{"compound": "La8Ge3Se5", "space_group": "#166", "system": "(0001)-oriented surface, terminated by half a layer of Se over 4 La", "method": "r²SCAN+rVV10", "surface energy averaged over both terminations [J/m^2]": 1.20, "isotropic part of the mean tensile surface stress [N/m]": -0.2}
{"compound": "2H-WS2", "space_group": "#194", "system": "H interstitial (H_{i})", "method": "r²SCAN+rVV10 with HSE06 band edges", "unpaired electron count at charge +1": 0.00, "unpaired electron count at charge 0": 1, "unpaired electron count at charge -1": 0.00}
{"compound": "Na6(PO4)2·H2O", "space_group": "#15", "system": "(110)-oriented surface, terminated by half a layer of O over half a layer of O and H", "method": "r²SCAN", "change in distance of the outermost O atoms from the slab midplane on relaxation [Å]": -0.34}
{"compound": "Sr7Ir4O19", "space_group": "#2", "method": "r²SCAN", "hull distance [meV per atom]": 0.0, "cohesive energy per atom [eV atom⁻¹]": 5.16, "ρ_calc [g/cm^3]": 7.13, "DFT+SOC formation energy [eV atom⁻¹]": -1.999}
{"compound": "Ta0.75Sc0.25B2", "space_group": "#191", "system": "randomly substituted solid solution", "method": "r²SCAN", "E_mix [meV per atom]": -96.6, "ΔH_mix/[x(1 − x)] [eV per shared site]": -1.546, "ρ_calc [g/cm^3]": 10.13, "departure of the cell volume from Vegard's law (positive if larger) [%]": -1.4}
{"compound": "MgTi5O10", "space_group": "#11", "method": "r²SCAN", "formation enthalpy [eV atom⁻¹]": -3.3}
{"compound": "BiCuPtS3", "space_group": "#19", "system": "(001)-oriented surface, terminated by Cu over 2 S, from the bulk band edges", "method": "HSE06", "EA [eV]": 4.3}
{"compound": "NbPd2", "space_group": "Immm", "system": "(001) surface, ending in Pd over Nb", "method": "r²SCAN", "surface energy σ [J/m^2]": 2.1}